First-principles data

Calculations on the V_As^0 defect (site 1 of 4) in Ga7P3As4 (Imm2) (28-atom cell) with LDA (remark: doubtful) yield a total spin moment per cell of 0.000 Bohr magnetons and a largest single-site spin moment (m_max) of 0.000 Bohr magnetons.
Calculations on the v_F^0 defect in MgMnVP2O8F2 (P-1) (30-atom cell) with r²SCAN+rVV10 yield a total spin moment per cell of 13 Bohr magnetons and a largest single-site spin moment (m_max) of 4.168 Bohr magnetons.